Cd3Zn2Se5 (Cm, #8) by HSE06 -> cell parameter a 13.95 Å, b 4.202 Å, cell length c 10.35 Å, density 5.406 g/cm^3, mean distance to the closest neighbouring atom 2.545 Å, lattice parameter β (conventional cell) 119.1 °
Ir2Co(100) slab (C2/m, #12), 18.6 Å film by r2SCAN+rVV10 -> N(E) within ~0.2 eV of E_F 0.997 states/eV per atom, spin polarization near E_F -8.93 %, highest spin magnetic moment among all atomic sites 2.129 μB
Cs2RuCl6(110) slab (Fm-3m, #225), 10.7 Å film by HISS -> highest spin magnetic moment among all atomic sites 1.652 μB
Ta3MoSi2 (Fmm2) by PET-OMat-S (machine-learned potential) (remark: without LO-TO splitting) -> highest optical phonon frequency at Γ 422 cm-1
CaY2Se4(110) slab (Imma, #74), 11.6 Å film by HSEsol+SOC -> ionisation energy 5.74 eV
Ti2Co, (001)-oriented film, about 10 Å thick ({100} on the underlying cubic axes), with Nb for the outermost Ti by PBEsol (remark: doubtful) -> N(E) within ~0.2 eV of E_F 1.335 states/eV per atom, highest spin magnetic moment among all atomic sites 0.862 μB
Sr2Pt4Zn3Ga (C222, #21), substitutional Mn on the Pt site (MnPt) (site 1 of 3), 1 in 12 by r2SCAN -> N(E) within ~0.4 eV of E_F 0.388 states/eV per atom, spin polarization near E_F -5.99 %, net spin magnetic moment per cell 3.91 μB, highest spin magnetic moment among all atomic sites 4.142 μB
Mg6Se4TeS (Cm, #8) by SCAN+rVV10 -> CBM effective mass 0.23 mₑ
BaRuSbO6 (P312, #149), neutral Ba interstitial (Ba_i), 27-atom cell by PBEsol (remark: doubtful: the moment doesn't fit the electron count, so bands are partly filled on this k-mesh) -> N(E) within ~0.4 eV of E_F 0.416 states/eV per atom, spin polarization near E_F -43.75 %, net spin magnetic moment per cell 4.083 μB, highest spin magnetic moment among all atomic sites 1.395 μB
Ti3WCu2 (P4/mmm) by r2SCAN+SOC (remark: doubtful: it includes the strain energy of another functional's geometry) -> formation energy -0.03 eV atom⁻¹
Pd3S8 (R-3, #148), neutral Pd interstitial (Pd_i), 33-atom cell, S-rich by r2SCAN -> E_f 0.12 eV
Ag3MnF7, (010)-oriented film, about 11 Å thick (on the ordered crystal's own axes) by r2SCAN -> conduction band minimum below the vacuum level 4.85 eV
Ba5Ca (Amm2), (010) surface, 8.5 Å film by PBEsol (remark: doubtful: the cells may differ in a second way, such as a distortion that only some of them made, so their differences needn't come from the stated change) -> surface energy per unit area 0.40 J m⁻²
Y4Hf2AsP5 (C2/m, #12) by r2SCAN -> N(E) within ~0.4 eV of E_F 0.245 states/eV per atom, mixing energy relative to Y2HfP3 and Y2HfAs3 in the P-3m1 structure -1.077 meV/atom
Ta5Rh(110) slab (P4/mmm, #123), 6.9 Å film by r2SCAN -> surface energy per unit area 2.70 J m⁻²
CaPt2AlSi (P4/nmm, #129), neutral C interstitial (C_i), 30-atom cell by r2SCAN+SOC -> N(E) within ~0.4 eV of E_F 0.373 states/eV per atom
Ca2Mg3Au2Ga (Cm, #8) by PBEsol -> formation energy -0.53 eV atom⁻¹
MgAl2O4 (Cmcm), V substituting for Al, 1 in 12 by PBEsol -> net spin magnetic moment per cell 2 μB, highest spin magnetic moment among all atomic sites 1.514 μB
Ta3Al, (010)-oriented film, about 10 Å thick (on the ordered crystal's own axes), with In for the outermost Al by HSE06 -> workfunction 4.73 eV
PdAuSn6Sb2, (100) film, about 12 Å thick (on the ordered crystal's own axes) by PBEsol -> workfunction 4.19 eV
Co3CuAl4(110) slab (P4/mmm, #123), 4.0 Å film by PBEsol -> surface energy per unit area 2.23 J m⁻²
Ag3Cu(11-20) slab (P-6m2, #187), 7.0 Å film by HSEsol (remark: doubtful: it includes the strain energy of another functional's geometry) -> surface energy per unit area 1.09 J m⁻²
ZnTe (C222) by HSE12 -> calculated band gap E_g 1.60 eV; vs lab value: ZnTe (F-43m): band gap 2.2 eV (approximate)
LaFeAl2O6 (R3), neutral Al vacancy (site 2 of 2), 40-atom cell by HSE06 (remark: not the ground state) -> calculated largest spacing between adjacent energy levels near the Fermi level 1.676 eV, calculated electronic gap between occupied and empty levels 1.676 eV, net spin magnetic moment per cell 17 μB, highest spin magnetic moment among all atomic sites 4.140 μB
Pt2Al3 (P-3m1, #164) by PBEsol -> N(E) within ~0.2 eV of E_F 0.174 states/eV per atom
BeZn2CdSeTe3 (Cm) by r2SCAN -> bulk modulus B_0 51 GPa
InGa3Se4 (Cm, #8), ultrathin sheet, 1 layer by HISS -> calculated band gap E_g 3.00 eV
GeBi4Se7 (P-3m1, #164) by r2SCAN+rVV10 -> cell parameter a 4.117 Å, cell length c 22.83 Å
Ga8N3P3Sb2 (Cm, #8) by r2SCAN -> formation energy -0.16 eV atom⁻¹
PtAu4Ag (Cmc21, #36) by PBEsol -> bulk modulus B_0 180 GPa
Hf2CuGe, (010)-oriented film, about 8 Å thick (on the ordered crystal's own axes), with Zn for the outermost Cu by r2SCAN -> workfunction 4.23 eV
MgPd2Ga (P63/mmc, #194), neutral Pd-on-Ga antisite (PdGa), 32-atom cell, from the pure elements by PET-MAD-S 1.6 (machine-learned potential) -> E_f 1.34 eV